First-principles data

At the PBEsol+DMFT at 600 K level, Mg₂MnTi₃O₈ in R3̄m (double counting: following, bands: pbesol, kelvin: 600) (remark: with mostly assumed scattering) shows a paramagnetic-state power factor at 600 K from dynamical mean-field theory of 15.5 μW/(cm K²) and an electronic thermal conductivity κe in the paramagnetic state at 600 K from DMFT of 2.5 W/mK.

According to r²SCAN+DMFT at 600 K with a fixed double counting, Co5Ga8 in I41/a (double counting: fixed, bands: r2scan, kelvin: 600) (remark: with mostly assumed scattering) has a paramagnetic-state power factor at 600 K from dynamical mean-field theory of 0.0 μW/(cm K²) and an electronic thermal conductivity κe in the paramagnetic state at 600 K from DMFT of 8.9 W/mK.

According to r²SCAN+DMFT at 600 K, Mg₂MnIrO₆ in R3 (double counting: following, bands: r2scan, kelvin: 600) (remark: with mostly assumed scattering) has a paramagnetic-state power factor at 600 K from dynamical mean-field theory of 14.9 μW/(cm K²).

According to r²SCAN+DMFT at 600 K with J = 0.2 eV and a fixed double counting, Nb4Fe5Sb4 in P-43m (j: 0.2, double counting: fixed, bands: r2scan, kelvin: 600) (remark: with mostly assumed scattering, and sensitive to the k-mesh) has a paramagnetic-state power factor at 600 K from dynamical mean-field theory of 12.0 μW/(cm K²) and an electronic thermal conductivity κe in the paramagnetic state at 600 K from DMFT of 1.7 W/mK.